formula	case	functional	remark	adsorption energy, negative when adsorption is favourable [eV]
adsorbed O2 on alpha-quartz SiO2(0001), 9.7 geminal SiOH/nm²	molecular adsorption, coverage 0.70 nm⁻²	RPBE-D3//r2SCAN+rVV10	the same calculation in r2SCAN+rVV10 missed its lab check	-0.09
N2H4 adsorbed on Si(100)-(2×1), with one OH and one H on each dimer, and every OH on the same side of the row	coverage 0.85 per nm², intact	r2SCAN+rVV10	not checked against measurements	-0.86
Me2S adsorbed on hydroxylated α-Al2O3(0001), with 15.3 bridging OH per nm²	coverage 0.73 per nm², intact	RPBE-D3//r2SCAN+rVV10	not checked against measurements	-0.56
acetone adsorbed on amorphous HfO2 with 6.7 OH per nm²	molecular adsorption, coverage 0.84 nm⁻²	r2SCAN+rVV10	not checked against measurements; one small patch, and a learned potential made the glass; a bond of the surface opens	-1.11